Zr2AuZn [I4/mmm] / DFT-PBEsol / K_0 125 GPa